Bi₂Te₃ (bismuth telluride), Br incorporated on the Te sublattice (BrTe) (3-fold site) in a sheet, x_Br = 8.33% by GGA-PBEsol -> thickness excluding van der Waals radii 7.378 angstrom, mean dopant-site bond length (CN = 3) 3.045 angstrom, areal strain based on area per atom 2.247 %
NbWS₄, neutral missing Nb atom (VNb) in a sheet, 36-site supercell by GGA-PBE -> thickness excluding van der Waals radii 3.209 angstrom, average outward displacement of the defect's nearest neighbors 0.057 angstrom, maximum host-atom displacement 0.094 angstrom
HAlO₂, neutral missing O atom (VO) (4-fold site) in a sheet, 32-site supercell by GGA-PBEsol -> thickness excluding van der Waals radii 5.342 angstrom, average outward displacement of the defect's nearest neighbors -0.033 angstrom, maximum host-atom displacement 0.114 angstrom
ZrTiSnSe₆, neutral missing Se atom (VSe) (next to 1 Sn and 2 Zr) in a sheet, 27-site supercell by GGA-PBEsol -> thickness excluding van der Waals radii 3.295 angstrom, average outward displacement of the defect's nearest neighbors 0.403 angstrom, maximum host-atom displacement 0.550 angstrom
BiSb3Se4Te2, neutral Se vacancy (site 2 of 4) in a sheet, 20-atom cell by GGA-PBEsol -> thickness excluding van der Waals radii 7.109 angstrom, average outward displacement of the defect's nearest neighbors -0.040 angstrom, maximum host-atom displacement 0.113 angstrom
brucite MgH₂O₂, two-dimensional structure, 3 ML by PBE+D3(BJ) -> thickness excluding van der Waals radii 13.23 angstrom, average spacing between neighboring layers 4.612 angstrom
BiSbTe3, neutral Bi-on-Sb antisite in a sheet, 20-atom cell by GGA-PBE -> thickness excluding van der Waals radii 7.591 angstrom, average outward displacement of the defect's nearest neighbors 0.055 angstrom, maximum host-atom displacement 0.091 angstrom
TaMoS₄, Sb incorporated on the Mo sublattice (SbMo) in a sheet, x_Sb = 16.7% by GGA-PBEsol -> thickness excluding van der Waals radii 3.157 angstrom, mean dopant-site bond length (CN = 6) 2.585 angstrom, areal strain based on area per atom 1.395 %
WTe₂ (tungsten ditelluride), neutral missing W atom (VW) in a sheet, 36-site supercell by GGA-PBEsol -> thickness excluding van der Waals radii 3.717 angstrom, average outward displacement of the defect's nearest neighbors -0.141 angstrom, maximum host-atom displacement 0.163 angstrom
Sb2Se3, I substituting for Se (site 1 of 3) in a sheet, 5.56% I by DFT-LDA -> thickness excluding van der Waals radii 5.847 angstrom, mean dopant-site bond length (CN = 5) 3.279 angstrom, areal strain based on area per atom 6.478 %
PtSe₂ (platinum diselenide), neutral missing Se atom (VSe) in a sheet, 36-site supercell by GGA-PBEsol -> thickness excluding van der Waals radii 2.625 angstrom, average outward displacement of the defect's nearest neighbors -0.023 angstrom, maximum host-atom displacement 0.077 angstrom
MoS₂ (molybdenum disulfide), I incorporated on the S sublattice (IS) in a sheet, x_I = 7.14% by r²SCAN -> thickness excluding van der Waals radii 3.710 angstrom, mean dopant-site bond length (CN = 3) 2.867 angstrom, areal strain based on area per atom 1.747 %
GeSb₂Se₂Te₂, neutral Ge-on-Se antisite defect (GeSe) (next to 3 Sb) in a sheet, 28-site supercell by GGA-PBEsol -> thickness excluding van der Waals radii 10.95 angstrom, average outward displacement of the defect's nearest neighbors -0.126 angstrom, maximum host-atom displacement 0.183 angstrom
TaAsBr, neutral Br vacancy in a sheet, 36-atom cell by GGA-PBE -> thickness excluding van der Waals radii 3.946 angstrom, average outward displacement of the defect's nearest neighbors 0.805 angstrom, maximum host-atom displacement 1.151 angstrom
GeSb₂Te₄ (GST124), neutral missing Sb atom (VSb) (site 1 of 2) in a sheet, 28-site supercell by GGA-PBEsol -> thickness excluding van der Waals radii 10.83 angstrom, average outward displacement of the defect's nearest neighbors -0.114 angstrom, maximum host-atom displacement 0.452 angstrom
Sb2Te3, neutral Sb vacancy in a sheet, 35-atom cell by GGA-PBE -> thickness excluding van der Waals radii 7.386 angstrom, average outward displacement of the defect's nearest neighbors -0.008 angstrom, maximum host-atom displacement 0.197 angstrom
GeIn₂Te₄, Cl incorporated on the Te sublattice (ClTe) (6-fold site) in a sheet, x_Cl = 6.25% by r²SCAN -> thickness excluding van der Waals radii 10.67 angstrom, mean dopant-site bond length (CN = 6) 3.149 angstrom, areal strain based on area per atom 0.074 %
ordered Sn₀.₅Ge₀.₅S₂, Al incorporated on the Ge sublattice (AlGe) in a sheet, x_Al = 25% by GGA-PBEsol -> thickness excluding van der Waals radii 2.964 angstrom, mean dopant-site bond length (CN = 6) 2.447 angstrom, areal strain based on area per atom -1.193 %
HfSTe, Bi incorporated on the Te sublattice (BiTe) in a sheet, x_Bi = 25% by GGA-PBE -> thickness excluding van der Waals radii 3.508 angstrom, mean dopant-site bond length (CN = 3) 3.087 angstrom, areal strain based on area per atom -2.615 %
trigonal IrAsI [P3m1], two-dimensional structure, 4 ML by PBE+D3(BJ) (remark: doubtful) -> thickness excluding van der Waals radii 18.98 angstrom
CaFCl, neutral F vacancy (site 1 of 3) in a sheet, 36-atom cell by GGA-PBE -> thickness excluding van der Waals radii 10.70 angstrom, average outward displacement of the defect's nearest neighbors 0.083 angstrom, maximum host-atom displacement 0.458 angstrom
PtPI [P3m1], sheet, 2 layers by PBE+D3(BJ) (remark: doubtful) -> thickness excluding van der Waals radii 8.423 angstrom
WS₂ (tungsten disulfide), neutral missing S atom (VS) in a sheet, 36-site supercell by GGA-PBEsol -> thickness excluding van der Waals radii 3.253 angstrom, average outward displacement of the defect's nearest neighbors -0.021 angstrom, maximum host-atom displacement 0.092 angstrom
InGaS2, neutral Ga vacancy in a sheet, 36-atom cell by r²SCAN -> thickness excluding van der Waals radii 5.007 angstrom, average outward displacement of the defect's nearest neighbors -0.532 angstrom, maximum host-atom displacement 1.278 angstrom